reaction Ru(EtCp)(dmpd)* → Ru(cyclo[C(CHCH3)CHCHCHCH])(dmpd)* + H* on Ru(0001), dmpd: 2,4-dimethylpentadienyl; harmonic transition-state theory on rev-vdW-DF2 (remark: this method missed its lab check on barriers; an adsorbed state has a lower form, perhaps behind a barrier); log10 k_f(200 °C) in s⁻¹ 10.2; log10 k_f(300 °C) in s⁻¹ 10.6; log10 k_f(400 °C) in s⁻¹ 10.9
breakdown of CHCHCCHCH already adsorbed on molybdenum (110) into CHCHC* and C2H2*; harmonic transition-state theory on optB88-vdW//rev-vdW-DF2 (remark: the same calculation in rev-vdW-DF2 missed its lab check on barriers); log10 k_f(200 °C) in s⁻¹ 6.4; log10 k_f(300 °C) in s⁻¹ 7.6; log10 k_f(400 °C) in s⁻¹ 8.4; log10 of the site-normalized backward rate constant in s⁻¹ at unit coverages, 300 °C 1.0
reaction AlH2(acac)* → AlH(acac)* + H* on Ir(111), acac: acetylacetonate; harmonic transition-state theory on rev-vdW-DF2 (remark: this method missed its lab check on barriers; a bond is so stretched that an adsorbate may be little more than its pieces); log10 k_f(200 °C) in s⁻¹ 12.9; log10 k_f(300 °C) in s⁻¹ 13.0; log10 k_f(400 °C) in s⁻¹ 13.0
Rh(CH2CHCHCH2)* → Rh* + CH2CHCHCH2* on the Rh(111) surface; harmonic transition-state theory on RPBE//rev-vdW-DF2 (remark: the saddle has no imaginary mode on a rigid slab); log10 k_f(200 °C) in s⁻¹ 5.6; log10 k_f(300 °C) in s⁻¹ 6.7; log10 k_f(400 °C) in s⁻¹ 7.5; log10 of the site-normalized backward rate constant in s⁻¹ at unit coverages, 300 °C 9.5